## BaYAgS2Se [Cmcm], Sb substituting for Se, 1 in 6
PBEsol results
energy of substitution: 2.8 eV

## paraguanajuatite (bismuth selenide), Be_Bi, 1-in-14 replacement
r2SCAN+D3(BJ)-ATM results
energy of substitution: 0.7 eV

## ZnV2O4 [I41/amd], Si_Zn, 1-in-4 replacement
HSE06 results
remark: not the ground state; doubtful: it includes the strain energy of another functional's geometry
energy of substitution: -0.8 eV

## Au7In6Sn2 [R3], Ga_In (11-fold site), 1-in-12 replacement
HSE06 results
energy of substitution: -0.1 eV